Simulation summary

## Ni2In3 (P-3m1), (11-20) surface, ending in Ni2In3 over Ni2In3
r²SCAN results
outer atoms move out from slab middle (Ni): -0.14 Å
outer atoms move out from slab middle (In): 0.12 Å

## RbHg2 (Imma), (101) surface, ending in Rb over 2 Hg
r²SCAN results
outer atoms move out from slab middle (Rb): -0.12 Å